We ran DFT (r2SCAN) on γ-K5YbMo4O16 and found that its magnetisation is 0.027 T.
We ran DFT (r2SCAN) on O8 Pa1 Pu1 V2 in P1, triclinic and found that its magnetisation is 0.58 T and its spin polarisation at Fermi level is 100 %.